DFT results

[DD-PBE0 on HSE06 geometries] bixbyite yttrium sesquioxide, substitutional Sn on the Y site, charge 0, spin 1/2, on the Y site with 6 O at a mean 2.28 Å, about S6 symmetry, nucleus: Y with 6 O at 2.25 to 2.33 Å, 3.51 Å from the atom with the most spin, mean of 6 alike (remark: this charge is never the stable one; the isotropic part lacks core polarization): isotropic HFCC of ⁸⁹Y = -2.70 MHz, anisotropic ⁸⁹Y hyperfine parameter b (A∥ = a + 2b) = -0.10 MHz